Calculated properties

Formula & Symmetry & Method & Remark & Mean AM spin splitting at the HSE06 level [eV] \\
\hline
Ca1 Gd2 O4 & No. 227 & DFT-HSE06 & - & 0.0426 \\
CuC$_3$N$_4$H$_5$S & No. 14 & a test of r2SCAN+rVV10's magnetic order (no splitting calculated) & not an altermagnet & 0.000 \\
Cr1 O6 Te1 Y1 & No. 163 & a test of r2SCAN's magnetic order (no splitting calculated) & not an altermagnet & 0.000 \\
Lu2Cu(SO4)2(TeO3)2 & P-1 & a test of r2SCAN+rVV10's magnetic order (no splitting calculated) & not an altermagnet & 0.000 \\
Cr2 O7 Sr3 & No. 139 & a test of r2SCAN+U's magnetic order (no splitting calculated) & not an altermagnet & 0.000 \\
Bi1 Fe1 O15 Pb4 Ti4 & No. 35 & a test of r2SCAN+U's magnetic order (no splitting calculated) & not an altermagnet & 0.000 \\
Al1 Fe1 S7 Sm3 & No. 173 & DFT-HSE06 & - & 0.0273 \\
Cu(CO$_3$)(OH) & No. 176 & a test of r2SCAN+rVV10's magnetic order (no splitting calculated) & not an altermagnet & 0.000 \\
Cr8 O21 & No. 2 & a test of r2SCAN+U's magnetic order (no splitting calculated) & not an altermagnet & 0.000 \\
O8 Sr1 V3 & No. 12 & a test of r2SCAN+U's magnetic order (no splitting calculated) & not an altermagnet & 0.000 \\
K$_2$Cu(C$_2$O$_4$)$_2$·4H$_2$O & No. 14 & a test of r2SCAN+rVV10's magnetic order (no splitting calculated) & not an altermagnet & 0.000 \\
Fe1 Mn1 O5 P1 & No. 62 & DFT-HSE06 & - & 0.0093 \\